{"formula": "FeCl₂(101̄4)", "case": "reaction FeI2* → Fe vacancy + FeI2(g) at a top Fe atom (originally bonded to 5 Cl), 1.50 nm² slab cell", "xc": "rev-vdW-DF2//r2SCAN+rVV10", "remark": "not checked against measurements; includes a rearrangement of the surface; its electronic state is in doubt; the vacancy's form may be peculiar to r2SCAN+rVV10", "E_des of the etch product [eV]": 1.67}
{"formula": "MnCl₂(101̄4)", "case": "reaction MnBr2* → Mn vacancy + MnBr2(g) at a top Mn atom (originally bonded to 5 Cl), 1.58 nm² slab cell", "xc": "HSE06-D3(BJ)//r2SCAN+rVV10", "remark": "not checked against measurements", "E_des of the etch product [eV]": 3.08}
{"formula": "bare Cr2O3(01-12)", "case": "reaction Cr(CH3COO)3* + 3 H* (on O) → Cr vacancy holding 3 H + Cr(CH3COO)3(g) at a top Cr atom (originally bonded to 5 O), 1.32 nm² cell", "xc": "RPBE//r2SCAN+rVV10", "remark": "not checked against measurements; a state may be metastable; the last uptake includes an O atom's return to its site", "E_des of the etch product [eV]": 2.65}
{"formula": "YF3(010) with one added YF3 unit", "case": "reaction YCl3* → YCl3(g) at the added Y atom (originally bonded to 6 F), 1.66 nm² cell", "xc": "HSE06-D3(BJ)//r2SCAN+rVV10", "remark": "not checked against measurements; a state may be metastable", "E_des of the etch product [eV]": 2.95}
{"formula": "SrF₂(111)", "case": "reaction Sr(dmae)2* → Sr vacancy + Sr(dmae)2(g) (dmae = 2-dimethylaminoethoxide) at a top Sr atom (originally bonded to 7 F), 1.29 nm² slab cell", "xc": "RPBE//r2SCAN+rVV10", "remark": "not checked against measurements; crowded by its periodic images", "E_des of the etch product [eV]": 4.00}
{"formula": "LaCl₃(101̄0)", "case": "reaction La(OCH3)2* + Cl* → La vacancy + LaCl(OCH3)2(g) at a top La atom (originally bonded to 8 Cl), 1.96 nm² slab cell", "xc": "RPBE//r2SCAN+rVV10", "remark": "not checked against measurements", "E_des of the etch product [eV]": 1.90}
{"formula": "CdF2(111)", "case": "reaction Cd(C2H5)* + F* → Cd vacancy + CdF(C2H5)(g) at a top Cd atom (originally bonded to 7 F), 1.50 nm² cell", "xc": "ωB97M-V//r2SCAN+rVV10", "remark": "not checked against measurements; a state may be metastable", "E_des of the etch product [eV]": 3.05}
{"formula": "α-AlF3(01-12) with one added AlF3 unit", "case": "reaction Al(tfac)* + 2 F* → AlF2(tfac)(g) (tfac = trifluoroacetylacetonate) at the added Al atom (originally bonded to 5 F), 1.92 nm² cell", "xc": "ωB97M-V//r2SCAN+rVV10", "remark": "not checked against measurements; a state may be metastable", "E_des of the etch product [eV]": 2.89}
{"formula": "Ni(111) slab with an adatom", "case": "reaction Ni(tfac)2* → Ni(tfac)2(g) (tfac = trifluoroacetylacetonate) at the added Ni atom (originally bonded to 3 Ni), 1.30 nm² slab cell", "xc": "r2SCAN+rVV10", "remark": "not checked against measurements; another spin state is close in energy; crowded by its periodic images", "E_des of the etch product [eV]": 3.60}
{"formula": "β-ZrF4(-111)", "case": "reaction ZrI4* → Zr vacancy + ZrI4(g) at a top Zr atom (originally bonded to 6 F), 1.80 nm² cell", "xc": "HSE06-D3(BJ)//r2SCAN+rVV10", "remark": "not checked against measurements", "E_des of the etch product [eV]": 1.09}
{"formula": "α-PdCl2(110)", "case": "reaction Pd(DME)* + 2 Cl* → Pd vacancy + PdCl2(DME)(g) (DME = 1,2-dimethoxyethane) at a top Pd atom (originally bonded to 4 Cl), 1.55 nm² cell", "xc": "rev-vdW-DF2//r2SCAN+rVV10", "remark": "not checked against measurements; a state may be metastable", "E_des of the etch product [eV]": 2.62}
{"formula": "fluorinated m-HfO₂(1̄11), F areal density 18.3 × 10¹⁴ cm⁻²", "case": "reaction Hf(TMEDA)* + 4 F* → Hf vacancy + HfF4(TMEDA)(g) (TMEDA = tetramethylethylenediamine) at a top Hf atom (originally bonded to 6 F; already out on the surface, 6.3 Å from its lattice site), rebuilt surface, 1.31 nm² simulation cell", "xc": "ωB97M-V//r2SCAN+rVV10", "remark": "not checked against measurements; the surface has many rebuilt forms, and lower ones may exist; the surface is metastable, as it has a lower form", "E_des of the etch product [eV]": 3.31}
{"formula": "glassy HfOF₂", "case": "reaction Hf(C2H5)* + 3 F* → Hf vacancy + HfF3(C2H5)(g) at a top Hf atom (originally bonded to 6 F), 1.39 nm² slab cell", "xc": "r2SCAN+rVV10", "remark": "not checked against measurements; a state may be metastable; one site of one small amorphous model", "E_des of the etch product [eV]": 2.90}
{"formula": "MgCl2(10-14)", "case": "reaction Mg(dmpe)* + 2 Cl* → Mg vacancy + MgCl2(dmpe)(g) (dmpe = 1,2-bis(dimethylphosphino)ethane) at a top Mg atom (originally bonded to 5 Cl), 1.56 nm² cell", "xc": "rev-vdW-DF2//r2SCAN+rVV10", "remark": "not checked against measurements", "E_des of the etch product [eV]": 3.08}
{"formula": "bare CuO(111) surface", "case": "reaction Cu(Me2amd)2* + 2 H* (on O) → Cu vacancy holding 2 H + Cu(Me2amd)2(g) (Me2amd = N,N'-dimethylacetamidinate) at a top Cu atom (originally bonded to 3 O), 1.39 nm² slab cell", "xc": "HSE06-D3(BJ)//r2SCAN+rVV10", "remark": "not checked against measurements; a state may be metastable; another spin state is close in energy; crowded by its periodic images; r2SCAN+rVV10 distorts this crystal's cell", "E_des of the etch product [eV]": 3.25}
{"formula": "AgCl(100)", "case": "reaction Ag(HCOO)* → Ag vacancy + Ag(HCOO)(g) at a top Ag atom (originally bonded to 4 Cl), 1.81 nm² slab cell", "xc": "r2SCAN+rVV10", "remark": "not checked against measurements; the whole slab distorted, so it may not be the real surface", "E_des of the etch product [eV]": 2.95}
{"formula": "GaF₃(011̄2), fivefold site", "case": "reaction Ga(N2H4)2* + 3 F* → Ga vacancy + GaF3(N2H4)2(g) at a top Ga atom (originally bonded to 5 F), 2.01 nm² slab cell", "xc": "rev-vdW-DF2//r2SCAN+rVV10", "remark": "not checked against measurements; a state may be metastable", "E_des of the etch product [eV]": 4.97}
{"formula": "pristine bixbyite Y₂O₃(111) surface", "case": "reaction Y(CF3COO)3* + 3 H* (on O) → Y vacancy holding 3 H + Y(CF3COO)3(g) at a top Y atom (originally bonded to 5 O), 1.94 nm² slab cell", "xc": "RPBE//r2SCAN+rVV10", "remark": "not checked against measurements; a state may be metastable", "E_des of the etch product [eV]": 2.31}
{"formula": "β-ZrF4(100) with one added ZrF4 unit", "case": "reaction Zr(OCH3)3* + F* → ZrF(OCH3)3(g) at the added Zr atom (originally bonded to 6 F), 1.54 nm² cell", "xc": "RPBE//r2SCAN+rVV10", "remark": "not checked against measurements", "E_des of the etch product [eV]": 0.43}
{"formula": "ScF3(100) at its fivefold site", "case": "reaction Sc(OH)* + 2 F* → Sc vacancy + ScF2(OH)(g) at a top Sc atom (originally bonded to 5 F), 1.62 nm² cell", "xc": "r2SCAN+rVV10", "remark": "not checked against measurements; includes a rearrangement of the surface; the vacancy's form may be peculiar to r2SCAN+rVV10", "E_des of the etch product [eV]": 5.57}
{"formula": "CoCl₂(101̄4) slab with one more CoCl₂ unit", "case": "reaction Co(C2H5)* + Cl* → CoCl(C2H5)(g) at the added Co atom (originally bonded to 4 Cl), 1.49 nm² slab cell", "xc": "rev-vdW-DF2//r2SCAN+rVV10", "remark": "not checked against measurements; another spin state is close in energy; its electronic state is in doubt", "E_des of the etch product [eV]": 2.17}
{"formula": "NiF2(110)", "case": "reaction Ni(OCH3)2* → Ni vacancy + Ni(OCH3)2(g) at a top Ni atom (originally bonded to 5 F), 1.20 nm² cell", "xc": "ωB97M-V//r2SCAN+rVV10", "remark": "not checked against measurements", "E_des of the etch product [eV]": 5.92}
{"formula": "SnF₄(001)", "case": "reaction Sn(tfac)4* → Sn vacancy + Sn(tfac)4(g) (tfac = trifluoroacetylacetonate) at a top Sn atom (originally bonded to 6 F), 1.65 nm² slab cell", "xc": "ωB97M-V//r2SCAN+rVV10", "remark": "not checked against measurements; a state is an ion pair, not a neutral adsorbed molecule; a state may be metastable", "E_des of the etch product [eV]": 3.78}
{"formula": "HfF4(-111)", "case": "reaction HfCl* + 3 F* → Hf vacancy + HfF3Cl(g) at a top Hf atom (originally bonded to 6 F), 1.78 nm² cell", "xc": "r2SCAN+rVV10", "remark": "not checked against measurements", "E_des of the etch product [eV]": 2.92}